{"compound": "Ag(111) with 3.5×10¹⁴ cm⁻² Cl adsorbed on the terrace", "system": "etch step *AgCl + *Cl → AgCl2(g) (the Ag is an adatom, and takes Cl from the terrace), cell area 1.15 nm²", "method": "r2SCAN+rVV10", "remark": "not checked against measurements; the product is barely a minimum", "reverse barrier (from the adsorbed products) [eV]": 0.03}
{"compound": "amorphous In-Ga-Zn oxide (In:Ga:Zn = 3:1:2)", "system": "O atom (neighbours Ga at 1.86 Å (which has 5 O), Zn at 1.96 Å (4 O), In at 2.08 Å (6 O); 2.16 Å from the defect) at an O vacancy (charge +2; the missing O was bonded to 2 In and 1 Ga; nearest metals In at 2.2 Å, In at 2.5 Å, Ga at 3.0 Å, Ga at 3.1 Å and In at 3.3 Å)", "method": "LAK on r2SCAN geometries", "remark": "such values missed their lab check; a learned potential made the glass; includes a lasting rearrangement of the glass", "quadrupole coupling C_Q of ¹⁷O [MHz]": 3.31, "field-gradient asymmetry η": 0.55}
{"compound": "H/Ge(100)-(2×1) with H-Ge-Ge-H dimers", "system": "etch step (*Ge)2(*GeH)GeH + H2O(g) + H2O(g) → (*Ge)(*GeH)GeH(OH) + *GeH + H2O(g) (H2O breaking the Ge-Ge back bond, with a second H2O as the proton's relay), in-plane cell area of 1.28 nm²", "method": "transition-state theory on HSE06-D3(BJ)//r2SCAN+rVV10 with a ωB97M-V cluster correction", "remark": "r2SCAN+rVV10 missed its lab check on barriers", "log10 of the rate constant of crossing the barrier in s⁻¹ (from the adsorbed state, 25 °C)": -24.6, "log10 of the rate constant of crossing the barrier in s⁻¹ (from the adsorbed state, 250 °C)": -9.9, "log10 of the rate constant of crossing the barrier in s⁻¹ (from the adsorbed state, 600 °C)": -2.1}
{"compound": "amorphous SiO2 with 4.1 OH groups/nm²", "system": "N atom (in a molecule with no bond to the surface; bonded to H and 2 C) of intact adsorbed pyrrole, θ = 0.69 nm⁻²", "method": "r2SCAN ΔSCF on r2SCAN+rVV10 geometries", "remark": "not checked against measurements; one small patch, and a learned potential made the glass; the surface is metastable, as it has a lower form", "core-level N 1s binding-energy shift (relative to N bonded to H and 2 C in gaseous pyrrole) [eV]": -0.09, "initial-state part of the N 1s shift (relative to N bonded to H and 2 C in gaseous pyrrole) [eV]": 0.74, "final-state (screening) part of the N 1s shift (relative to N bonded to H and 2 C in gaseous pyrrole) [eV]": -0.83}
{"compound": "Ti(N(CH3)2)2Cl adsorbed on Al-terminated Al3Ti(110)", "method": "optB88-vdW//rev-vdW-DF2", "remark": "the same calculation in rev-vdW-DF2 missed its lab check", "formation energy (against Ti(s), CH4(g), NH3(g), HCl(g) and H2(g)) [eV]": -0.85}
{"compound": "bare Co(0001)", "system": "reaction Ru(tmm)(CO)3 → Ru(tmm)(CO)2* + CO* (Ru(tmm)(CO)3 = tricarbonyl(trimethylenemethane)ruthenium) at a full inhibitor layer of ethanol (bound by EtOH → C2H5O* + ½ H2; 5.4 per nm²), 1.47 nm² cell", "method": "r2SCAN+rVV10", "remark": "not checked against measurements; from a constrained structure, not a true saddle; the inhibitors move aside, over an unknown barrier; the top may be a constrained point on the way into the layer", "transition-state energy (relative to the separated reactants) [eV]": 1.25, "shift of the transition-state energy by the inhibitor (inhibited less uninhibited surface, each at its best site) [eV]": 3.93}
{"compound": "tetragonal (P42/nmc) ZrO2 with Gd on 6.25% of the cation sites, Ti on 3.12% of the cation sites and compensating vacancies on 1.56% of the O sites", "system": "stress-free, one quasi-random Zr29Gd2TiO63 cell", "method": "HSE06 hybrid DFT", "remark": "not checked against measurements", "shortest edge of the pseudocubic cell [Å]": 5.099, "middle edge of the pseudocubic cell [Å]": 5.099, "longest edge of the pseudocubic cell [Å]": 5.179}
{"compound": "the reaction Ru(acac)2(CO)2* + H* → Ru(acac)(CO)2* + Hacac* on Ru/Si-terminated CsCl-type RuSi(110)", "system": "Hacac: acetylacetone (enol), acac: acetylacetonate", "method": "optB88-vdW//rev-vdW-DF2", "remark": "this method puts whole depositions too far uphill", "reaction energy (each species adsorbed separately) [eV]": -1.41}
{"compound": "adsorbate-free Ru (0001) facet", "system": "surface Ru atom (bonded to 9 Ru, and to C and Si of the adsorbate; 0.1 Å above the adsorbate-free surface's top heavy atom) beside reacted SiMe3Cl (split into C3H9Si (on Ru) and Cl (on Ru)), θ = 0.99 nm⁻²", "method": "RPBE ΔSCF on r2SCAN+rVV10 geometries", "remark": "its lab check passed, but had no case like this; other products may be lower", "core-level Ru 3d5/2 binding energy (from the Fermi level, calibrated to one measured line) [eV]": 279.74, "core-level Ru 3d5/2 binding-energy shift (relative to the substrate's own line) [eV]": -0.25}
{"compound": "self-trapped holes (peroxide, charge state +2) in amorphous Ga-Zn-O (Ga:Zn = 1:2)", "system": "in the few-Å vicinity of a VBM O atom, initially threefold coordinated by Zn (1.81, 1.89, 1.89 Å)", "method": "HISS", "remark": "a learned potential made the glass; not checked against measurements, and a related check on crystals missed; one site in one model", "transition level below conduction band (+2/0) [eV]": 2.46, "transition level above valence band (+2/0) [eV]": 1.25}
{"compound": "gaseous GeCl(NH2)2", "system": "name: diamidochlorogermanium", "method": "B2GP-PLYP-D3(BJ)//ωB97X-D3(BJ)", "remark": "not checked against measurements", "vertical ionization energy [eV]": 8.27, "adiabatic ionization energy [eV]": 6.79, "vertical electron affinity [eV]": 1.46, "adiabatic electron affinity [eV]": 2.40, "anion vertical detachment energy [eV]": 3.46}
{"compound": "V_O–H complex near the a-HfO2/a-In2O3 interface", "system": "0.0 Å into the a-HfO2 from interface 1", "method": "TASK", "remark": "one site in one model; shallow levels aren't counted; the passivant doesn't stay bonded at the defect; includes a wider rearrangement of the stack; its depth differs with its charge", "stable charge with the Fermi level at the VBM of amorphous In2O3 [e]": 3, "stable charge with the Fermi level at the CBM of amorphous In2O3 [e]": 1}
{"compound": "single gas-phase pair of neutral Sb and W atoms", "system": "unrestricted formalism, lowest electronic state obtained", "method": "scalar-relativistic r2SCAN", "expectation value of S² (0.4 Å apart)": 1.76, "expectation value of S² (0.45 Å apart)": 1.75, "expectation value of S² (0.5 Å apart)": 3.76, "expectation value of S² (0.6 Å apart)": 0.75, "expectation value of S² (0.7 Å apart)": 0.75, "expectation value of S² (0.8 Å apart)": 0.75}
{"compound": "the reaction SiO* → O* + Si* on Al/Co-terminated CoAl(110)", "method": "RPBE//rev-vdW-DF2", "activation barrier from the adsorbed reactant [eV]": 0.42, "energy of the transition state relative to the gas-phase reactant [eV]": -1.68}
{"compound": "Nb3B3C", "space_group": "Cmcm", "system": "r2SCAN structure, axes c < a < b", "method": "HSE06 hybrid DFT", "ballistic conductance per area (across the (001) plane) [×10¹⁵ S/m²]": 0.511, "ballistic conductance per area (across the (100) plane) [×10¹⁵ S/m²]": 0.547, "ballistic conductance per area (across the (010) plane) [×10¹⁵ S/m²]": 0.213, "ballistic conductance per area (across the (110) plane) [×10¹⁵ S/m²]": 0.544, "ballistic conductance per area (across the (101) plane) [×10¹⁵ S/m²]": 0.510, "ballistic conductance per area (across the (011) plane) [×10¹⁵ S/m²]": 0.509}
{"compound": "SiMe3(NMe2) adsorbed on θ-TaN(0001), with a full layer of NH in the places of the next N", "system": "intact molecule, surface coverage 1.12 nm^-2", "method": "rev-vdW-DF2", "remark": "not checked against measurements; an idealized termination", "adsorption energy (negative if bound) [eV]": -0.58}
{"compound": "SiO2 on Si(001) (model 2)", "system": "O atom (bonded to 2 Si at 1.65 to 1.75 Å with an angle of 142°; 2.5 Å from the defect's centre; 2.1 Å into the Si from the interface) at a regular Si-Si bond with added H (charge -1; 1.6 Å into the Si from the interface) in a stack", "method": "r2SCAN ΔSCF on HSE06 geometries", "remark": "atoms' shifts narrowly missed their lab check; one small model of the interface; includes this model's interface dipole", "core-level O 1s binding-energy shift (relative to the mean line inside the amorphous SiO2 without the defect) [eV]": -2.65}
{"compound": "low-density a-InGaZnO4 (ρ = 5.24 g/cm³)", "system": "In atom (with a share of the trapped electrons; neighbours O at 2.08, 2.16 and 2.22 Å; nearest metal In at 2.86 Å; 2.65 Å from the defect) at interstitial H (charge -1; as a hydroxyl; nearest metals Zn at 2.4 Å, In at 2.6 Å, In at 3.0 Å, Ga at 3.2 Å and Ga at 3.2 Å)", "method": "HSE06 ΔSCF on r2SCAN geometries", "remark": "not checked against measurements; a learned potential made the glass; metals trap two of the electrons, and in HSE06 such forms are almost never as stable as charge +1; includes a lasting rearrangement of the glass; without the cell's charged background, about 0.2 eV higher per unit of positive charge", "core-level In 3d binding-energy shift (relative to its element's mean in the defect-free film) [eV]": 0.22}
{"compound": "an isolated pair of neutral Cu and Sr atoms", "system": "lowest electronic state found, spin-unrestricted", "method": "scalar-relativistic r2SCAN", "net number of unpaired spins (0.25 Å apart)": 1, "net number of unpaired spins (0.3 Å apart)": 1, "net number of unpaired spins (0.35 Å apart)": 1, "net number of unpaired spins (0.4 Å apart)": 1, "net number of unpaired spins (0.45 Å apart)": 1, "net number of unpaired spins (0.5 Å apart)": 1}
{"compound": "wurtzite Ga0.75Sc0.25N with 25% Al on the cation sublattice", "system": "0 GPa, Ga24Sc12Al12N48 quasirandom supercell, single configuration", "method": "DFT-LDA", "lattice constant a [Å]": 3.226, "lattice constant c [Å]": 5.084}
{"compound": "reaction CoF(CO)3(g) → Co(CO)3(g) + F(g)", "method": "B2GP-PLYP-D3(BJ)//ωB97X-D3(BJ)", "remark": "not checked against measurements; a ground state's spin is unsure; spin-contaminated", "bond dissociation energy at 0 K [eV]": 4.22}
{"compound": "attack of aqueous OH⁻ on SiGe beneath its native oxide (modeled by the Ge(OSiH3)(SiH3)2-SiH3 cluster) with rupture of the Ge–Si bond", "system": "3 additional explicit H₂O, etchant at 1 mol L⁻¹, associative reaction path", "method": "ωB97M-V/SMD//B3LYP-D4", "remark": "this method missed its lab check", "Gibbs energy of the reactant complex relative to the separated reactants (25 °C) [kJ/mol]": 31.5, "Gibbs energy of the first intermediate relative to the separated reactants (adduct, 25 °C) [kJ/mol]": 12.6, "Gibbs energy of the second intermediate relative to the separated reactants (with the bond broken and a new group on the center, 25 °C) [kJ/mol]": 84.6, "Gibbs energy of the third transition state relative to the separated reactants (H transfer, 25 °C) [kJ/mol]": 89.8, "Gibbs energy of the product complex relative to the separated reactants (25 °C) [kJ/mol]": -8.6}
{"compound": "a-Si3N4 with an areal density of 4.3 per nm² for NH2 and 4.3 per nm² for NH", "system": "MoCl5 adsorbed on a full inhibitor layer of hexafluoroacetylacetone (enol) (bound by Hhfac + NH2* → C5HO2F6* + NH3; 1.7 per nm²), supercell area of 1.16 nm²", "method": "transition-state theory on optB88-vdW//r2SCAN+rVV10", "remark": "not checked against measurements; one patch of a glass that a learned potential made; the slab has a lower form; with estimated vibrations", "Arrhenius activation energy of molecular desorption (400 °C) [eV]": 0.65, "log10 of the rate constant of molecular desorption in s⁻¹ (250 °C)": 10.2, "log10 of the rate constant of molecular desorption in s⁻¹ (400 °C)": 11.7, "log10 of the rate constant of molecular desorption in s⁻¹ (550 °C)": 12.5}
{"compound": "dissociation of adsorbed CH3O into adsorbed HCHO and H on Mo(110)", "method": "harmonic transition-state theory on rev-vdW-DF2", "remark": "this method missed its lab check on barriers", "log10 of the forward rate constant in s⁻¹ (200 °C)": 5.1, "log10 of the forward rate constant in s⁻¹ (300 °C)": 6.4, "log10 of the forward rate constant in s⁻¹ (400 °C)": 7.4, "log10 of the backward rate constant in s⁻¹ (300 °C, per site at unit coverages)": 3.5}